| formula | symmetry | case | theory | remark | result |
|---|---|---|---|---|---|
| orthorhombic AlGa$_{2}$N$_{3}$ | Imm2 | - | r²SCAN | - | refractive indices for light polarised (along a) 2.242; refractive indices for light polarised (along b) 2.241; refractive indices for light polarised (along c) 2.238 |
| EuRuOsP2 | I-4m2 | - | r²SCAN | - | field gradient's asymmetry (P) 0.14 |
| monoclinic BiS$_{2}$ | P2$_{1}$ | - | r²SCAN with spin–orbit coupling | The undoped crystal's own electrons and holes change the coefficient by 10 μV/K or more up to 10¹⁸ per cm³ at 600 K and up to 10¹⁹ at 900 K, and the second set's often at heavier doping and lower temperature too. Those values, of which some even have their sign reversed, hang on the gap, and on giving electrons and holes the same relaxation time. r2SCAN usually makes a gap too narrow. HSE06 gives these bands a gap of 0.96 eV | undoped carriers of each sign (300 K) 3.3e+13 per cm³ |
| rhombohedral FNTh | R-3m | Gd atom occupying a Th lattice site, under the most favorable growth conditions for the defect | r²SCAN with HSE06 band edges | - | formation energy with Fermi level in mid gap 0.23 eV |